C10H22O2Sn (space group P-1) by r2SCAN+rVV10 => shear modulus 5.3 GPa, Young's modulus 13.4 GPa, Poisson ratio 0.27, density 1.65 g/cm³, hydrostatic bulk modulus 9.1 GPa, universal anisotropy index 3.5
Ni3Mn (space group Cmmm) by DFT (r2SCAN) => states at the Fermi level per eV per atom of its element (Mn 3d) 0.24, states at the Fermi level per eV per atom of its element (Ni 3d) 0.70
Nb5Ir4Ga (space group P4/mmm) by DFT (r2SCAN) => field gradient Vzz (Ga) -8.94 ×10²¹ V/m², field gradient's asymmetry (Ga) 0.00, quadrupole coupling size (Ga) 37.0 MHz, highest NQR line (Ga) 18.5 MHz
CaZn3In (space group Cmme) by DFT (r2SCAN) => interband ε2 (0.5 eV) 68, interband ε2 (0.75 eV) 35, interband ε2 (1 eV) 22, interband ε2 (1.25 eV) 18, interband ε2 (1.5 eV) 20, interband ε2 (2 eV) 15
AlPtNb6 (space group Pm-3) by DFT (r2SCAN) => mean Bader basin volume (Nb) 16.7 Å³, mean Bader basin volume (Pt) 23.2 Å³, mean Bader basin volume (Al) 15.2 Å³
Sc3Mg2Pd3 (space group P63/mcm) by DFT (r2SCAN) => absorption of a small sphere in water (400 to 700 nm) 25 μm²/μm³, absorption of a small sphere in water (700 to 1350 nm) 4.4 μm²/μm³
Y4SbSe2 (space group Cmcm) by r2SCAN+rVV10 => elastic constant (C44) 15.7 GPa, elastic constant (C55) 37.7 GPa, elastic constant (C66) 61.7 GPa
CuCaBa3 (space group Pm-3m) by DFT (r2SCAN) => states at the Fermi level 0.76 per eV per atom
MoW3Te4Se4 (space group P-6m2) by r2SCAN+rVV10 => distance to the next valence band 0.00 eV
WNbTa2 (space group P4/mmm) by DFT (r2SCAN) => absorption of a small sphere in water (400 to 700 nm) 14 μm²/μm³, absorption of a small sphere in water (700 to 1350 nm) 5.1 μm²/μm³
AlBi3S6 (space group Cmc2_1) by r2SCAN+rVV10 => elastic constant (C44) 18.4 GPa, elastic constant (C55) 18.2 GPa, elastic constant (C66) 14.8 GPa
AgSbS3 (space group R-3) by r2SCAN+rVV10 => electron density of states mass 0.15 m_e, effective density of conduction states at 300 K 1.5e+18 per cm³, distance to the next conduction band 0.57 eV, hole mass 0.84 m_e, hole density of states mass 3.7 m_e, effective density of valence states at 300 K 1.8e+20 per cm³